{"compound": "InSbTe2", "space_group": "P21/m", "method": "BEEF-vdW", "remark": "without LO-TO splitting", "highest Γ-point phonon frequency [cm-1]": 139}
{"compound": "ordered In0.25Ga0.75Se", "space_group": "Pmm2", "system": "Se-site Sb (site 2 of 4), site fraction 1/16", "method": "HSE12", "remark": "doubtful", "computed width of the largest electronic gap close to EF [eV]": 1.169, "total magnetization of the cell [Bohr magnetons]": 0.000, "largest single-site spin moment (m_max) [Bohr magnetons]": 0.000}
{"compound": "In3GaAl2As2P4", "space_group": "Cm", "method": "LDA", "remark": "doubtful: it includes the strain energy of another functional's geometry", "energy of mixing ΔE_mix (reference states: In3GaAl2As6 and In3GaAl2P6, both in space group Cm) [meV per atom]": 0.263}
{"compound": "Pd4Au2Cu5", "space_group": "C2/m", "method": "r²SCAN+SOC", "electronic density of states near the Fermi level (within about 0.4 eV) [states/eV per atom]": 0.389}
{"compound": "HfNi2Cu3", "space_group": "P6/mmm", "method": "PBEsol", "computed energy gap [eV]": 0.00}
{"compound": "ordered In3Se1.5S2.5", "space_group": "R3m", "system": "S-site N (site 1 of 3), site fraction 1/10", "method": "PBEsol", "ΔE_sub [eV]": 1.24}
{"compound": "Hf2Si", "space_group": "I4/mcm", "system": "Hf-site Ni, 25% Ni substitution", "method": "optB88-vdW", "electronic density of states near the Fermi level (within about 0.4 eV) [states/eV per atom]": 0.703}
{"compound": "Mo3Pd13", "space_group": "Amm2", "system": "neutral Mo-site vacancy (next to 1 Mo and 11 Pd), periodic cell with 32 atoms", "method": "PBEsol", "electronic density of states near the Fermi level (within about 0.4 eV) [states/eV per atom]": 0.993}
{"compound": "tetragonal KNbO3", "system": "K-site Ca, site fraction 1/8", "method": "r2SCAN", "remark": "doubtful", "ΔE_sub [eV]": -1.96}
{"compound": "AlB2P3", "space_group": "P3m1", "method": "HSE06", "computed width of the largest electronic gap close to EF [eV]": 0.801, "computed energy of the lowest unoccupied state relative to the highest occupied state [eV]": 0.801}
{"compound": "Cd2SnO4", "space_group": "Pbam", "system": "Sn-site Ru, site fraction 1/4", "method": "HSE06", "remark": "doubtful: differences from other cells or methods may come from unequal k-meshes, smearings or other settings", "largest single-site spin moment (m_max) [Bohr magnetons]": 1.345}
{"compound": "Fe6GaGe", "space_group": "P-6m2", "system": "neutral Fe-site vacancy (site 2 of 2), 24-atom supercell, elemental reference states", "method": "PBEsol", "formation enthalpy [eV]": 1.38}
{"compound": "(100)-oriented FeRh2Ge surface", "space_group": "I4/mmm", "system": "film thickness 7.9 Å", "method": "HSE06", "remark": "doubtful: it includes the strain energy of another functional's geometry", "surface energy [J/m2]": 1.92}
{"compound": "Cu4In3Sn", "space_group": "Pmm2", "system": "Pb substituting for In (site 2 of 3), 1 in 12", "method": "r2SCAN", "a [Å]": 3.533, "lattice parameter b [Å]": 4.130, "c-axis lattice parameter [Å]": 9.745, "⟨dNN⟩ (dopant site, 7-fold coordination) [Å]": 2.854, "volumetric strain based on volume per atom [%]": 0.907}
{"compound": "(010)-oriented ZrPt6Zn5 surface", "space_group": "Cmmm", "system": "film thickness 12.0 Å", "method": "HISS", "work function Φ [eV]": 4.65}
{"compound": "Ga3Al2N2Sb3", "space_group": "Cm", "method": "HSE06", "remark": "doubtful: it includes the strain energy of another functional's geometry", "heat of formation [eV atom⁻¹]": -0.05}
{"compound": "(110)-oriented Sc3HfCu2 surface", "space_group": "P4/mmm", "system": "film thickness 4.5 Å", "method": "r2SCAN", "average nearest-neighbor distance ⟨dNN⟩ [Å]": 2.627, "z_max − z_min of the slab's atomic positions [Å]": 2.339, "minimum nearest-neighbour distance [Å]": 2.564}
{"compound": "ScInCrO6", "space_group": "Fmm2", "method": "r2SCAN", "mean atomic volume [Å^3/atom]": 12.0}
{"compound": "M-type GdTaO4", "space_group": "C2/c", "system": "(110) surface, 9.6 Å film", "method": "HSEsol", "remark": "doubtful: it includes the strain energy of another functional's geometry", "surface energy [J/m2]": 1.17}
{"compound": "TaPd2", "system": "(001) film, about 12 Å thick, with Ni for the outermost Pd", "method": "LDA", "work function Φ [eV]": 5.44}
{"compound": "La3GaO", "space_group": "P4/mmm", "method": "MACE-MPA-0 (machine-learned potential)", "remark": "doubtful: it relaxed to a cell whose proportions differ from the given one's by over 8%", "G_Hill [GPa]": 21.79, "aggregate Young's modulus Y (VRH) [GPa]": 58.24, "c11 [GPa]": 84.20, "c12 [GPa]": 40.44, "c13 [GPa]": 52.84, "c33 [GPa]": 72.69}
{"compound": "(10-10)-oriented Zr3PdAu2Zn3 surface", "space_group": "P-62m", "system": "film thickness 12.9 Å", "method": "HSE06", "work function Φ [eV]": 4.12}
{"compound": "YSc5S6", "space_group": "C2/m", "system": "(010) surface, 16.5 Å film", "method": "HSE06", "remark": "doubtful: it includes the strain energy of another functional's geometry", "surface energy [J/m2]": 0.98}
{"compound": "ZnTe", "space_group": "P-3m1", "system": "neutral Te-on-Zn antisite defect, periodic cell with 36 atoms", "method": "r²SCAN+D3(BJ)", "maximum host-atom displacement [Å]": 0.422}
{"compound": "In4Al3P3As4", "space_group": "Cm", "system": "Hg substituting for Al (site 2 of 3), 1 in 9", "method": "r2SCAN", "a [Å]": 7.166, "lattice parameter b [Å]": 4.136, "c-axis lattice parameter [Å]": 23.77, "⟨dNN⟩ (dopant site, 4-fold coordination) [Å]": 2.604, "volumetric strain based on volume per atom [%]": 0.759}
{"compound": "Mn3SnC", "space_group": "Cmcm", "method": "SevenNet-l3i5 (machine-learned potential)", "ΘD (elastic) [K]": 400.0}
{"compound": "spinel Ni2GeO4", "system": "Ge-site vanadium, site fraction 1/4", "method": "PBEsol+SOC", "total magnetization of the cell [Bohr magnetons]": 14.98, "largest single-site spin moment (m_max) [Bohr magnetons]": 1.505, "highest atom-resolved orbital moment mL in absolute value [Bohr magnetons]": 0.141}
{"compound": "Cs8AgAuBr6", "space_group": "Immm", "method": "vdW-DF2", "energy of mixing ΔE_mix (reference states: Cs4AuBr3 and Cs4AgBr3, both in space group Cmmm) [meV per atom]": 0.101}
{"compound": "Y2ZrInC", "space_group": "P4/mmm", "system": "In-site Zn, site fraction 1/6", "method": "r2SCAN", "a [Å]": 4.873, "c-axis lattice parameter [Å]": 4.618, "⟨dNN⟩ (dopant site, 12-fold coordination) [Å]": 3.360, "volumetric strain based on volume per atom [%]": -0.421}
{"compound": "SrZn2", "space_group": "P6/mmm", "system": "Ga substituting for Zn, 1 in 24", "method": "r²SCAN+rVV10", "ΔE_sub [eV]": -0.55}
{"compound": "RhBr3", "space_group": "C2/m", "system": "sheet, 2 layers", "method": "HISS", "remark": "doubtful", "hole effective mass (harmonic mean over directions) [m₀]": 2.517}
{"compound": "Co2Pt3Ni4", "space_group": "C2/m", "system": "neutral Co-on-Pt antisite defect (next to 4 Co, 6 Ni and 2 Pt), periodic cell with 36 atoms", "method": "PBEsol", "electronic density of states near the Fermi level (within about 0.4 eV) [states/eV per atom]": 1.200, "spin polarization around the Fermi energy [%]": -54.85, "total magnetization of the cell [Bohr magnetons]": 31.41, "largest single-site spin moment (m_max) [Bohr magnetons]": 1.874}